Calculated properties

Calculations on CdHgSe₂ (#123) (using the CdHgS₂ cell parameters) with MACE-MPA-0 (machine-learned potential) yield a C44 of 19.76 GPa, a Poisson's ratio ν_H in the Hill approximation of 0.373, an isotropic aggregate V_P of 4.030 km s⁻¹, a transverse sound velocity v_t of the polycrystalline aggregate of 1.816 km s⁻¹ and a Debye temperature from elastic constants of 219.3 K.

Calculations on Nb₄GaC₂As (#187) with PET-OMAD-S (machine-learned potential) yield a cell volume per atom of 14 Å³/atom.

With DFT (PBEsol), we obtain for In₃GaN₄ (#166) a cell volume per atom of 12 Å³/atom.

Calculations on TlGeSbBr₆ (#149) with r2SCAN meta-GGA (remark: doubtful) yield an average electron effective mass of 0.45 m_0.

Calculations on TaCo₂Al₅ (#139) with HSE06 hybrid DFT yield a bulk elastic modulus of 162 GPa.

Calculations on LiCd₂GaTe₄ (#121) with r2SCAN meta-GGA yield a C33 of 46.76 GPa, a C44 of 21.04 GPa, a Poisson's ratio ν_H in the Hill approximation of 0.316, an isotropic aggregate V_P of 3.230 km s⁻¹, a transverse sound velocity v_t of the polycrystalline aggregate of 1.674 km s⁻¹ and a Debye temperature from elastic constants of 174.8 K.

With rVV10, we obtain for cytosine monohydrate (C₄H₇N₃O₂) (remark: doubtful) an average electron effective mass of 7.71 m_0.

With r2SCAN meta-GGA, we obtain for TiGa₂ (#65) (-1.2% strain applied along the [010] axis) a cell volume per atom of 15 Å³/atom.

Calculations on Cr₄Cd₂CAs (#164) with AM05 (remark: not the ground state; doubtful) yield a near-Fermi-level density of states (DOS, window half-width ≈ 0.2 eV) of 0.987 states/eV per atom.

Calculations on K₅AuBi₂ (#166) with MACE-MPA-0 (machine-learned potential) yield a bulk elastic modulus of 15 GPa.

Calculations on SnSSe (#36) with rev-vdW-DF2 yield a cell volume per atom of 25 Å³/atom.

Calculations on MnFePtNi (P4mm) with WC (remark: not the ground state) yield a magnetic moment per atom of 2.0 μB/atom.

With HSE06 hybrid DFT, we obtain for CsCl-type lead(II) selenide (at p = 4 GPa) an average v_F of 6.260 10⁵ m/s.

With r2SCAN meta-GGA, we obtain for LaMnP₂ (#166) (using the LaTiP₂ cell parameters) a magnetic moment per atom of 0.9 μB/atom.

Calculations on Ta₂Se₅ (#65) with r2SCAN meta-GGA yield an E_f of -0.5 eV per atom.

With r2SCAN meta-GGA, we obtain for MgHfCo₂ (#225) a near-Fermi-level density of states (DOS, window half-width ≈ 0.2 eV) of 0.218 states/eV per atom, an average v_F of 3.476 10⁵ m/s, an arithmetic mean of the Voigt and Reuss shear moduli of 92.49 GPa, an isotropic Young's modulus in the Voigt–Reuss–Hill (VRH) scheme of 231.0 GPa, a C11 of 275.4 GPa and a C12 of 92.04 GPa.